DFT results

titanium monosilicide (TiSi) (No. 62), niobium dopant on a silicon site by RPBE on r2SCAN geometries (remark: not checked against measurements) => solution energy of Nb relative to bulk Nb and bulk Si 3.11 eV
adsorbate-free Au(111), reaction WCl5 → WCl4* + Cl* (dissociative adsorption), 1.16 nm² cell by transition-state theory on rev-vdW-DF2//r2SCAN+rVV10 (remark: r2SCAN+rVV10 missed its lab check on barriers) => log rate (base 10, s⁻¹ per free site) with the gas at 1 Torr as the initial state, at 100 °C 1.8, log rate (base 10, s⁻¹ per free site) with the gas at 1 Torr as the initial state, at 200 °C 1.4, log rate (base 10, s⁻¹ per free site) with the gas at 1 Torr as the initial state, at 300 °C 1.1, log rate (base 10, s⁻¹ per free site) with the gas at 1 Torr as the initial state, at 400 °C 1.0, log10 k (s⁻¹) for barrier crossing from the adsorbed state, 100 °C 4.3, log10 k (s⁻¹) for barrier crossing from the adsorbed state, 200 °C 6.0
transition state of the gas-phase ligand exchange Pt(CH3)2(cod) + TiCl4 → Pt(CH3)(cod)Cl + Ti(CH3)Cl3, singlet path; cod: 1,5-cyclooctadiene by ωB97X-D3(BJ) => imaginary-mode wavenumber (magnitude) 60 1/cm, H–Ti distance for the extra bond between the two reactants 2.22 angstrom, Mayer bond order of the additional H–Ti bond between the two reactants 0.12, Hirshfeld group charge Q of the atoms originating from the first reactant 0.36 e
crystal-to-vapor transition 1/2 Ni2(C8H20O4Sb)4 → NiC16H40O8Sb2, molecular crystal, space group P-1, 1 formula unit per primitive cell by r2SCAN-D4//rev-vdW-DF2 (remark: the same calculation in rev-vdW-DF2 missed its lab check on differences between like compounds) => ΔE_sub (static, no vibrations) 206.5 kJ mol⁻¹, subl. enthalpy (298 K, ΔE_static − 2RT approximation) 201.6 kJ mol⁻¹
a-HfO2 (6.7 OH/nm²), band of the bend of OH bonded to two Hf (the 5th highest in wavenumber of 7 such; 2 modes per cell) at the reacting site after the step O-HfCl3* + H2O → O-HfCl2(OH)* + HCl (earlier: HfCl4 binds at O-H and loses Cl as HCl), 1.2 nm² cell by rev-vdW-DF2 (remark: not checked against measurements; one small patch, and a learned potential made the glass; the product may have lower forms) => infrared band strength per cell for out-of-plane polarisation 24 km/mol
rutile GeO2 (P42/mnm), interstitial H, charge +1, no free-carrier scattering, 1e20 defects/cm³ by r2SCAN + T-matrix and Boltzmann transport (remark: this method missed its lab check on dopants that give free carriers; the defect's scattering is probably a little low) => lattice thermal conductivity perpendicular to the c axis at 300 K 41.0 W m⁻¹ K⁻¹, lattice thermal conductivity along the c axis at 300 K 65.2 W m⁻¹ K⁻¹
the gas-phase protolysis Ni(CH2CHCH2)2 + PH3 → Ni(CH2CHCH2)(PH2) + CH3CHCH2 by ωB97M-V//ωB97X-D3(BJ) (remark: this method missed its lab check on activation energies) => 298 K activation enthalpy for the singlet channel measured from the separated-reactant asymptote 97.4 kJ mol⁻¹
the product complex of the gas-phase ligand exchange RuHF4 + SiH4 → RuH2F3 + SiH3F, quartet by ωB97X-V => Ru–F distance (bond broken in the reaction) 2.21 angstrom, Mayer bond order of the Ru–F bond broken in the reaction 0.21, Si–H distance (bond broken in the reaction) 3.51 angstrom, Mayer bond order of the Si–H bond broken in the reaction 0.00, r(Ru–H) for the bond made in the reaction 1.66 angstrom, Ru–H Mayer BO (bond made in the reaction) 0.82